DFT results

Calculations on Na6AsBi (P-6m2, hexagonal) with PET-MAD-S 1.6 (machine-learned potential) yield a bulk modulus of 20 GPa.
With r2SCAN, we obtain for NaSn3 (Pm-3m, cubic) a volume of 26 Å³/atom.
With PBE, we obtain for TmNi9Si2 (I4_1/amd, tetragonal) a volume of 12 Å³/atom.
With LDA, we obtain for a two-dimensional (2D) nanosheet of GaS (gallium monosulfide) (at the lattice parameters of GaSe) an ionization energy of 6.1 eV.